Computed values

Compound  System  Functional  Remark  Result
one additional O atom incorporated in an amorphous Mo2C matrix  averaged over cells, excluding ZPE  PBEsol on rescaled r²SCAN geometries  not checked against measurements; a learned potential made the glass  solution energy per atom at the most stable site relative to triplet O2 gas -2.62 eV
an extra H atom in amorphous MoN  in one cell, at the most stable site, with nearby atoms Mo 1.84, Mo 1.94, Mo 2.24 Å away, without zero-point energy  PBEsol on rescaled r²SCAN geometries  not checked against measurements; a learned potential made the glass  E_sol (most stable site, per atom, vs. H2 gas) -0.39 eV
one additional Cl atom incorporated in an amorphous Ta36Si14N50 matrix  in one cell, at the most stable site, with nearby atoms Ta 2.52, Ta 2.54, Ta 2.75, N 2.84, Ta 2.86, N 2.87, N 2.88 Å away, without zero-point energy  PBEsol on rescaled r²SCAN geometries  not checked against measurements; a most stable site has a host atom moved to another place, and a lower one may have been missed; a learned potential made the glass  E_sol (most stable site, per atom, vs. Cl2 gas) -1.98 eV
an extra H atom in amorphous Ta36Si14N50  in one cell, at the most stable site, with nearby atoms Ta 1.85, Ta 1.86, N 2.39 Å away, without zero-point energy  r²SCAN  not checked against measurements; a learned potential made the glass  E_sol (most stable site, per atom, vs. H2 gas) -0.84 eV
an extra C atom in amorphous TaN  mean over cells, without zero-point energy  RPBE on rescaled r²SCAN geometries  not checked against measurements; a most stable site has a host atom moved to another place, and a lower one may have been missed; a learned potential made the glass  solution energy at the most stable site (per atom, from diamond) -0.44 eV
one additional O atom incorporated in an amorphous Ta50N32O18 matrix  energetically most favourable site in one cell, with tantalum neighbours 2.04, 2.14, 2.15 and 2.28 Å away, ZPVE omitted  PBEsol on rescaled r²SCAN geometries  not checked against measurements; a learned potential made the glass  solution energy per atom at the most stable site relative to triplet O2 gas -4.45 eV
one additional C atom incorporated in an amorphous Ta2N matrix  in one cell, at the most stable site, with nearby atoms Ta 2.24, Ta 2.28, Ta 2.31, Ta 2.37, Ta 2.40, Ta 2.41, Ta 2.54 Å away, without zero-point energy  PBEsol on rescaled r²SCAN geometries  not checked against measurements; a learned potential made the glass  solution energy at the most stable site (per atom, from diamond) -1.16 eV
one additional H atom incorporated in an amorphous Cu50Zr50 matrix  averaged over cells, excluding ZPE  PBEsol on rescaled r²SCAN geometries  the same calculation in r2SCAN missed its lab check on diffusion barriers; a learned potential made the glass  E_sol (most stable site, per atom, vs. H2 gas) -0.99 eV